Simulation summary

With r2SCAN+rVV10, we obtain for Al4AsP3 (P63mc) a rigidity modulus of 48 GPa and an E of 122 GPa.

Calculations on the (010) LiSb3O8 surface (P21/c, #14) with r²SCAN yield an E_surf of 1.48 J/m2.